At the DFT (PBEsol) level, a (010)-oriented surface of lead sesquioxide [Cmcm] (22.2 Å thick film) shows a surface energy of 0.3 J/m². According to MACE-MPA-0 (machine-learned potential), the (001) surface of MnGe [P213] (7.1 Å film) has a surface energy of 1.2 J/m². According to DFT (PBEsol), a (001)-oriented surface of NbTa2C3 [Immm] (4.8 Å thick film) has a surface energy of 4.0 J/m². At the optB88-vdW level, a (10-10)-oriented surface of NiPtTe2 [P-3m1] (14.5 Å thick film) (remark: doubtful: it includes the strain energy of another functional's geometry) shows a surface energy of 0.7 J/m².